DFT results

Task: estimate the DFT-PBEsol result for Zn-doped Σ5 (310)[001] symmetric tilt grain boundary in fcc Cu (1.24 solute atoms per nm²) (remark: the same calculation in r2SCAN missed its lab check).
Answer: segregation energy from its most stable site in bulk Cu (negative if bound) (most stable site) -0.19 eV